With r2SCAN+rVV10, we obtain for CaMgGe (Pnma) a volume of 22.9 Å^3/atom.
Calculations on chalcopyrite AgFeSe2 (I-42d) with r2SCAN yield a net magnetic moment μ of 0.00 Bohr magnetons per atom.
With PBEsol, we obtain for Nb2ReAl (Fm-3m) a net magnetic moment μ of 0.00 Bohr magnetons per atom.
Calculations on B3 beryllium monosulfide with r2SCAN yield a formation energy per atom of -1.22 eV/atom. Experiment gives it a formation enthalpy of -56 kcal/mol (zincblende, 298.15 K, solution calorimetry).
Calculations on TaIr (I41/amd) with r2SCAN yield a density of 19.46 g cm⁻³, an E_hull (compound itself excluded from the hull) of 78 meV per atom, a cohesion energy of 8.11 eV/atom and a density of states at the Fermi level of 0.52 per eV per atom.
With PBEsol, at 0 K, by one route, we obtain for KNaSn2O3 (P1) a spontaneous polarization of 8.9 μC/cm2.
Calculations on CsNa2PS4 (Pmn21) with r2SCAN+rVV10 yield a density of 2.73 g cm⁻³ and a cohesion energy of 3.45 eV/atom.
Calculations on ZrBe5 (P6/mmm) with PBEsol yield a ρ(300 K) of 31.8 μΩ-cm.
Calculations on CoNiBe3 (P2/m) with r2SCAN yield a volume of 8.5 Å^3/atom.
With HSE06, we obtain for Pb4SCl6 (Imm2) a calculated E_gap of 3.12 eV. In the lab, it shows an optical gap of 2.5 eV (Pb4SeBr6 type, reflection spectra).
Calculations on ZrAl3-type Pd3In (I4/mmm) with BEEF-vdW yield a density of 10.66 g cm⁻³ and a density of states at the Fermi level of 0.21 per eV per atom.
Calculations on RuZn3 (Pm-3m) with anisotropic Eliashberg theory in PBEsol yield a superconducting critical temperature T_c (anisotropic Migdal–Eliashberg) of 0.6 K.
Calculations on TlAuTe2 (C2/m) with r2SCAN+rVV10 yield a volume of 31.9 Å^3/atom.
Calculations on Na7Pd4As (P4/mmm) with r2SCAN yield a formation energy per atom of -0.08 eV/atom.
With r2SCAN+rVV10, we obtain for Zr2Ir (I4/mcm) a volume of 20.1 Å^3/atom.
Calculations on RaAg2 (P6/mmm) (wavelength: 633, thickness: 10) with r2SCAN, from the optical spectrum yield an ω_p,intra of 4.14 eV.
With r2SCAN+rVV10, we obtain for LiCaTeI (P4/mmm) a volume of 30.2 Å^3/atom.
With r2SCAN, we obtain for TbSiBO5 (P21/c) a density of 5.45 g cm⁻³ and an E_hull (compound itself excluded from the hull) of 1 meV per atom.
Calculations on Ca3Pt4In4 (I-43m) with r2SCAN yield a net magnetic moment μ of 0.00 Bohr magnetons per atom.
With anisotropic Eliashberg theory in PBEsol, we obtain for Li2AgSi (F-43m) a superconducting critical temperature T_c (anisotropic Migdal–Eliashberg) of 0.0 K.
Calculations on monoclinic potassium hexabromostannate(IV) with r2SCAN+rVV10 yield a lowest optical phonon frequency at Γ of 34 cm^-1 and a highest Γ-point phonon frequency including LO–TO splitting of 234 cm^-1.
With r2SCAN, averaged at 300 K, we obtain for B-divanadium pentoxide a mean hole effective mass m_h* of 2.33 m0.
Calculations on KCaBe4As4 (Cmmm) with r2SCAN, from the optical spectrum yield an ω_p,intra of 3.72 eV.
With r2SCAN+D4, we obtain for YScBr6 (R3) a formation energy per atom of -2.05 eV/atom.